- gas-phase ion-pair dissociation e⁻ + CH2FO → CH2F⁺ + O⁻ + e⁻, parent molecule: fluoromethoxy radical: CCSD(T)//ωB97X-D3(BJ) (remark: not checked against measurements) thermochemical onset at 0 K 11.88 eV
- H⁺ dissociation from aqueous [Co(C6H5O7)(H2O)3]⁻ to form [Co(C6H5O7)(OH)(H2O)2]²⁻, ligand, in any protonation state: citrate: PBE0-D3(BJ)/SMD//B3LYP-D4 with 12 explicit outer waters (remark: the same calculation in ωB97M-V/SMD missed its lab check; the method's mean absolute error on like measurements is 2.2 log units) pK_a at 25 °C 11.1
- the third transition state in the aqueous cleavage of the Si-N bond of Si(NH2)2F-NHSiH3 (a cluster model of silicon nitride) by OH⁻, 4 further explicit waters, etchant at 1 mol/L, associative path; at this point: Si-N breaks and H transfer: B3LYP-D4/C-PCM Si-N bond distance (bond to the leaving group) 2.423 angstrom, magnitude of the imaginary frequency ν‡ 138 cm^-1
- clean W(110) surface, tetrakis(dimethylamido)molybdenum adsorbed on a full inhibitor layer of (dimethylamino)trimethylsilane (bound by SiMe3(NMe2) → SiC5H14N* + ½ H2; 2.0 per nm²), less one molecule per cell,, 1.48 nm² supercell: transition-state theory on rev-vdW-DF2//r2SCAN+rVV10 (remark: not checked against measurements; with estimated vibrations) activation energy of non-dissociative desorption at 250 °C (Arrhenius) 2.58 eV, common logarithm of k_des in s⁻¹ for the molecularly adsorbed species leaving intact at 150 °C -7.6, common logarithm of k_des in s⁻¹ for the molecularly adsorbed species leaving intact at 250 °C -1.7, common logarithm of k_des in s⁻¹ for the molecularly adsorbed species leaving intact at 350 °C 2.2
- wurtzite GaN with Mg on 16.7% of the cation sites and Hf on 16.7% of the cation sites, (0001) film at +2% biaxial strain, one quasi-random Ga32Mg8Hf8N48 cell, single domain: r2SCAN (remark: the same calculation in r2SCAN+rVV10 missed its lab check) clamped-film piezoelectric coefficient d33,f along the film normal 10.50 pm/V
- Ge(111) surface with each topmost Ge atom bonded to one F atom, etch step (*Ge)2GeF2 + HF(g) → (*Ge)GeF3 + *GeH (HF breaking the Ge-Ge back bond; once the site has reacted with 1 F2), 1.25 nm² surface cell: HSE06-D3(BJ)//r2SCAN+rVV10 (remark: not checked against measurements; an adsorbed atom starts beneath the surface) pre-reaction adsorption energy (negative = favorable) -0.27 eV
- InGaZnO4 [P2/m], Sn on Ga's site next to a vacancy of Zn, Ga and Zn ordered in rows, charge 0, spin 1/2, about C1 symmetry, nucleus: In with 6 O at 2.13 to 2.22 Å, 2.22 Å from the atom with the most spin, the higher in isotropic coupling's size of 2 such: DD-PBE0 on HSE06 geometries (remark: this charge is never the stable one) ¹¹⁵In nuclear quadrupole coupling constant 195 MHz, net spin within the atom's Voronoi cell -0.005 electrons
- Ru [P6_3/mmc], vacancy-trapped bromine, bromine with 12 Ru in its first coordination shell: PBEsol on rescaled r2SCAN geometries (remark: not checked against measurements; the small cell strains the interstitial, raising its energy) ZPE-uncorrected E_bind(Br_i–vacancy) with attraction taken as positive 8.80 eV, zero-point-corrected vacancy binding energy E_bind of interstitial Br (ZPE from r2SCAN, positive when binding is favorable) 8.84 eV
- gaseous Rh(EtCp)2⁺, cation of: bis(ethylcyclopentadienyl)rhodium: ωB97M-V//ωB97X-D3(BJ) ground-state multiplicity 1
- formation of GaBr3(g) from 1/2 Ga2Br6(s), molecular solid crystallizing in P21/c, primitive cell containing 2 formula units: r2SCAN+rVV10//rev-vdW-DF2 (remark: the same calculation in rev-vdW-DF2 missed its lab check on differences between like compounds) E_sub (no ZPE or thermal corrections) 96.4 kJ mol⁻¹, molar enthalpy of sublimation at T = 298 K 91.5 kJ mol⁻¹
- Cu [Fm-3m], Al-C pair (Al on Cu's site and interstitial C), 108-site supercell, 1.98 Å apart, sharing 4 host neighbours, C beside 5 Cu: r2SCAN (remark: not checked against measurements; may not be converged with the k-mesh) binding energy E_b (positive values indicate an attractive interaction) -0.042 eV
- gas-phase ion-pair dissociation e⁻ + ZrCl(OH) → Zr(OH)⁺ + Cl⁻ + e⁻: CCSD(T)//ωB97X-D3(BJ) (remark: not checked against measurements; a ground state's spin is unsure) thermochemical onset at 0 K 7.86 eV
- an isolated pair of neutral Se and Rh atoms, lowest electronic state found, head-on collision, by centre-of-mass energy: scalar-relativistic CCSD(T) (remark: not checked against measurements) distance of closest approach r_0 at E = 1 eV 1.736 angstrom, distance of closest approach r_0 at E = 3 eV 1.671 angstrom, distance of closest approach r_0 at E = 10 eV 1.533 angstrom, distance of closest approach r_0 at E = 30 eV 1.348 angstrom, distance of closest approach r_0 at E = 100 eV 1.110 angstrom, distance of closest approach r_0 at E = 300 eV 0.883 angstrom
- isolated neutral Zn–Sr diatomic system, lowest-lying state found, classical elastic scattering, repulsive part of the interaction, vs. relative kinetic energy: scalar-relativistic Hartree-Fock (remark: not checked against measurements) momentum-transport cross section for collisions at 100 eV 4.16 Å², momentum-transport cross section for collisions at 300 eV 2.49 Å², momentum-transport cross section for collisions at 1000 eV 1.39 Å², momentum-transport cross section for collisions at 3000 eV 0.731 Å²
- α-cristobalite SiO2(101) with 4.9 Cl per nm², etch step (*O)3SiCl + H2O(g) → (*O)3Si(OH) + HCl(g) (H2O replacing Cl), 1.63 nm² cell: RPBE//r2SCAN+rVV10 (remark: not checked against measurements) pre-reaction adsorption energy, negative for a bound state 0.21 eV, reaction energy from the separated reactants to the separated products -0.16 eV, ΔE_rxn (separated reactants → adsorbed products, before desorption) -0.09 eV, desorption energy of the gaseous reaction product -0.07 eV
- Si-Ge oxidation reaction of Si(SiH3)2(OH)-GeH3 (a molecular model of SiGe) with aqueous peroxyacetic acid, 3 additional explicit water molecules, 1 M etchant, stepwise oxidation: PBE0-D3(BJ)/SMD//B3LYP-D4 (remark: this method missed its lab check; ωB97M-V's barriers for Ge and SiGe are far above those from measured etch rates) Δ‡G at 25 °C (greatest increase from the reactants or any preceding local minimum) 79.8 kJ mol⁻¹, log10 k (Eyring, per bond, k in s⁻¹, 25 °C, 1 M etchant) -1.2